Formula & Symmetry & Case & Theory & Remark & Result \\
\hline
a free-standing (101) film of 5 cation layers cut from tetragonal (P42/nmc) Hf0.5Zr0.5O2 & - & indexed on a 3.6 × 3.6 × 5.2 Å cell, Hf and Zr in alternate planes, with 1 HF taken up on each face per 45 Å² cell & PBEsol on r2SCAN+rVV10 geometries & not checked against measurements & surface energy per unit area (mean of both faces, relative to the crystal and free HF at 0 K) 0.4 J/m2; excess energy over the bulk monoclinic (P21/c) polymorph and free HF molecules at 0 K 227.1 meV per cation; parent bulk phase energy with the monoclinic (P21/c) bulk set to zero 106.6 meV per cation; ΔE per adsorbed HF with respect to the clean film (negative when adsorption is favored) -2.220 eV \\
unsupported (001) nanosheet comprising 6 cationic layers of orthorhombic Pca21-ZrO$_2$ & - & polar axis c, with 1 × (OH⁻ added on the positive face and H⁺ added on the negative face) per 27 Å² cell & HSE06 on r2SCAN+rVV10 geometries & not checked against measurements & surface energy per unit area (mean of both faces, relative to the crystal and free H2O at 0 K) 1.2 J/m2; excess energy over the bulk monoclinic (P21/c) polymorph and free H$_2$O molecules at 0 K 388.7 meV per cation; parent bulk phase energy with the monoclinic (P21/c) bulk set to zero 62.7 meV per cation \\
t-HfO$_2$ (001) slab in vacuum (P42/nmc, 6 cation layers) & - & indexed on a 3.6 × 3.6 × 5.2 Å cell, at +1.5% biaxial strain, bare & HSE06 on r2SCAN+rVV10 geometries & not checked against measurements; it may have no barrier to the lower form; only metastable & surface energy per unit area (mean of both faces, relative to the equally strained crystal) 1.2 J/m2; energy difference ΔE relative to the undeformed monoclinic (P21/c) bulk crystal 506.3 meV per cation; absolute vacuum-level difference between the two surfaces 0.00 eV \\
tungsten silicide & #139 & (102)-oriented surface, outer planes as cut: Si/Si/W/Si at depths of 0.0/0.4/0.8/1.2 Å, axes: 3.2 × 3.2 × 7.9 Å & optB88-vdW//rev-vdW-DF2 & not checked against measurements & surface energy per unit area (at mid-range chemical potentials) 2.5 J/m2 \\
Mo3Si & Pm-3n & (111) surface, outer planes as cut: Si/Mo3/Si/Mo3 at depths of 0.0/0.7/1.4/2.1 Å & RPBE//rev-vdW-DF2 & not checked against measurements & surface energy per unit area (at mid-range chemical potentials) 2.5 J/m2 \\
titanium trialuminide & #139 & (103)-oriented surface, outer planes as cut: Al/Al/Ti/Al at depths of 0.0/0.6/1.1/1.7 Å, axes: 3.8 × 3.8 × 8.6 Å & r2SCAN+rVV10//rev-vdW-DF2 & not checked against measurements & surface energy per unit area (at mid-range chemical potentials) 2.0 J/m2 \\
dinickel silicide & #62 & (100)-oriented surface, outer planes as cut: Ni/Ni/Ni/Ni at depths of 0.0/0.6/1.1/1.7 Å, axes: 5.0 × 3.7 × 7.0 Å & rev-vdW-DF2 & not checked against measurements & surface energy per unit area (at mid-range chemical potentials) 2.9 J/m2; surface energy per unit area (Si-poor limit) 2.6 J/m2; surface energy per unit area (Si-rich limit) 3.1 J/m2 \\
NiSi2 & - & (221) surface, fluorite structure, unreconstructed, terrace ending in a whole Si-Ni-Si layer, vicinal to (111), second lowest-energy edge termination in PBEsol at midway chemical potentials, whose least coordinated atom is Ni with 4 neighbours, with 1 fewer Si atom per period than the crystal and its terraces would have & PBEsol & not checked against measurements & surface energy per unit area (chemical potentials midway between the pure elements' limits) 1.5 J/m2 \\
unsupported ultrathin film of rutile-phase TiO$_2$ (P42/mnm) consisting of 6 cation planes parallel to (100) & - & 2×2 cell, with 1 H2O taken up on each face per 54 Å² cell & PBEsol on r2SCAN+rVV10 geometries & the same calculation in r2SCAN+rVV10 missed its lab check & surface energy per unit area (mean of both faces, relative to the crystal and free H2O at 0 K) 0.5 J/m2; ΔE per adsorbed H$_2$O with respect to the clean film (negative when adsorption is favored) -1.139 eV \\
unsupported (100) thin film of fluorite-structured CeO$_2$ (Fm-3m) with 8 cation layers & - & bare & HSE06 on r2SCAN+rVV10 geometries & not checked against measurements & surface energy per unit area (mean of both faces) 1.5 J/m2; energy relative to the bulk cubic (fluorite, Fm-3m) phase 355.2 meV per cation; absolute vacuum-level difference between the two surfaces 0.01 eV \\
freestanding (10$\bar{1}$0)-oriented α-Al$_2$O$_3$ (corundum structure, R$\bar{3}$c) film 12 cation layers thick & - & indexed on a 4.8 × 4.8 × 13.0 Å cell, at -2% biaxial strain, bare & r2SCAN+rVV10 & not checked against measurements & surface energy per unit area (mean of both faces, relative to the equally strained crystal) 2.6 J/m2; energy relative to the bulk α (corundum, R-3c) phase without strain 425.5 meV per cation; energy of the equally strained crystal that it was cut from relative to the bulk α (corundum, R-3c) phase without strain 29.7 meV per cation; absolute vacuum-level difference between the two surfaces 0.00 eV \\
unsupported slab model of β-Ga$_2$O$_3$(001) built from 4 cation layers of the C2/m crystal & - & indexed on a 12.2 × 3.0 × 5.8 Å cell, bare & r2SCAN on r2SCAN+rVV10 geometries & not checked against measurements; it may have no barrier to the lower form; only metastable & surface energy per unit area (mean of both faces) 1.8 J/m2; energy relative to the bulk β (C2/m) phase 532.9 meV per cation; absolute vacuum-level difference between the two surfaces 1.43 eV \\